Computed values

HSE06 predicts that the (11-20) surface of CsRbY2Se4 in P-6m2 (6.3 Å film) has an electron affinity χ of 1.96 eV. PBEsol gives the (001) surface of CaPdAs2 in Cmcm (6.9 Å film) a density of states within about 0.2 eV of the Fermi energy of 0.528 states/eV per atom. r2SCAN+rVV10 gives a Zn_S center in hexagonal GaS (dopant: Zn, 6.25%) an a-axis length of 3.599 angstrom, a unit-cell parameter c of 15.12 angstrom, a mean dopant-site bond length (CN = 3) of 2.477 angstrom and a relative change in volume per atom of -1.505 %. r2SCAN+D3(BJ)-ATM predicts that rhombohedral Sc2Zr3Zn2 in R3m, #160 (remark: doubtful: the average over energy may be far from the value at the Fermi level itself, and can even change the other way) has a density of states within about 0.4 eV of the Fermi energy of 0.648 states/eV per atom. PBEsol predicts that a nanosheet of RhTeCl has an electron affinity χ of 4.33 eV. HSE06 gives a Zn_Hg center (site 1 of 3) in tetragonal Cd2Hg5Te7 in I-4m2, #119 (1 of 10 replaced) an energy of substitution of -0.64 eV. LDA predicts that the (010) surface of Y6C2NTe3 in C2/m (11.3 Å film) has an electron work function of 3.14 eV. GLLB-SC predicts that monoclinic BeZnCd4Te6 in Cm, #8 has a conduction-band effective mass of 0.11 m_e. HSE06 predicts that Sn substituting for In in Na5InS4 in P21/m (1 in 4) (remark: doubtful: it includes the strain energy of another functional's geometry) has an energy of substitution of 1.58 eV. r2SCAN predicts that a neutral V_Al center (site 3 of 3) in orthorhombic Ti2AgAl3 in Amm2, #38 (36-atom host supercell, chemical potentials taken from the elemental phases) has an energy of formation of 2.48 eV. LDA gives monoclinic ZrSi2 in C2/c, #15 a density of states within about 0.4 eV of the Fermi energy of 0.280 states/eV per atom. HSE06 gives a Ta_Cr center in cubic Cr3Ir in Pm-3n, #223 (1 of 24 replaced) an energy of substitution of -1.71 eV. rev-vdW-DF2 gives a neutral V_Pt center (next to 6 Se) in monoclinic Pt2Se3 in C2/m, #12 (calculated in a cell of 30 atoms) a density of states within about 0.4 eV of the Fermi energy of 0.464 states/eV per atom. HSE06 gives ZrSi2-type HfGe2 (100) (slab thickness = 5.7 Å) a calculated energy band gap of 0.00 eV. In the lab, bulk HfGe2 (Cmcm) shows a band gap of 0 eV (a metal, no gap). HSE06 gives a W_Mo center in A15 Mo3Ge (1 of 24 replaced) an energy of substitution of 0.44 eV. r2SCAN predicts that orthorhombic SrMgSn (001) in Pnma, #62 (slab thickness = 8.7 Å) has an electron affinity χ of 2.12 eV. HSE06 predicts that O substituting for N in Zr4PN2 in Cmcm (1 in 8) has a density of states within about 0.4 eV of the Fermi energy of 0.372 states/eV per atom. LDA predicts that Pd substituting for Pt in Ir3Pt in P4/mmm (1 in 8) has a density of states within about 0.4 eV of the Fermi energy of 1.071 states/eV per atom. MVS gives a neutral V_Cd center in hexagonal KCdCO3F in P-6c2, #188 (calculated in a cell of 42 atoms) (remark: doubtful) a total spin moment ms of the cell of 2.008 Bohr magnetons. MACE-MPA-0+D3(BJ) (machine-learned potential) predicts that a neutral B vacancy (site 1 of 2) in Cd3B2O6 in P-1 (44-atom cell, from the pure elements) has an energy of formation of 8.41 eV. SG4 gives N substituting for O (site 4 of 4) in Ba2V5O9 in P4/mmm (1 in 18) a density of states within about 0.4 eV of the Fermi energy of 0.382 states/eV per atom. r2SCAN+SOC predicts that cubic ScAgZnAl (110) in F-43m, #216 (slab thickness = 9.1 Å) has a γ_surf of 1.23 J/m². HSE06 gives O substituting for N in HfZrN in P3m1 (1 in 9) (remark: doubtful: it includes the strain energy of another functional's geometry) an energy of substitution of -1.52 eV. MACE-MPA-0 (machine-learned potential) predicts that a Cu_Mg center in pseudobrookite MgTi2O5 (1 of 6 replaced) (remark: doubtful) has an energy of substitution of 4.96 eV.